At the r2SCAN+SOC level, Au2 Ba1 O2 (I41/amd, #141) shows a valence-band spin splitting Δ_v of 0.00 meV, a spin-splitting parameter α of the valence band of 0.00 eV Å, a spin-orbit-induced spin splitting in the conduction band of 0.00 meV and a conduction-band spin-splitting coefficient α of 0.00 eV Å.
At the DFT-r2SCAN level, Ca1 Pd1 Zn2 (Cmcm, #63) shows an ε′(633 nm) of -16 and an imaginary dielectric function ε_2(633 nm) of 14.
According to r2SCAN+rVV10 shifted to the HSE06 gap, C10H8Br2CuN2 (C2/c) has a n(589 nm) at 30° from c of 1.66, a refractive index along the b axis at 589 nm of 2.04 and a n (λ = 589 nm, E at 49° to a) of 2.18.
At the DFT-r2SCAN level, Fe2 Pt1 Sc8 (C2/m, #12) shows a ρλ along the worst axis of 68.8 ×10⁻¹⁶ Ω m².
At the r2SCAN+rVV10 level, Al1 Ca2 Pt1 (R3m, #160) shows a plasma frequency of 4.30 eV, an rms electron group velocity at E_F of 5.54 ×10⁵ m/s, a ρ_0 × λ of 16.2 ×10⁻¹⁶ Ω m², a lowest plasma frequency ω_p of 4.05 eV, a maximum plasma frequency of 4.42 eV and a ρλ along the most favorable axis of 15.3 ×10⁻¹⁶ Ω m².
According to DFT-r2SCAN, ordered Hf0.75Zr0.25Si (Pm, #6) has an EFG V_zz (Zr) of -1.84 ×10²¹ V/m², an EFG asymmetry parameter η at the Zr site of 0.07, a magnitude of C_Q(Zr) of 7.81 MHz and a max. NQR freq. (Zr) of 2.34 MHz.
According to r2SCAN+U shifted to the HSE06 gap, Co1 Na2 O6 Pd2 (C2/m, #12) has a refractive index extrapolated to infinite wavelength of 2.45, an electronic part of the relative permittivity (ε_el) of 6.01, a n at 589 nm of 2.76, an optical birefringence (λ → ∞) of 0.434, a birefringence at 589 nm of 0.612 and an absorption threshold for vertical transitions at α = 1 μm⁻¹ of 2.24 eV.
At the DFT-r2SCAN level, Sc3MgNi4 (R-3m) shows a shear modulus G of 47.1 GPa, a Young's modulus E of 124 GPa, a Poisson's ratio σ of 0.31, a volumetric mass density of 5.40 g/cm³, an incompressibility K of 111 GPa and a universal elastic anisotropy (A_U) of 0.17.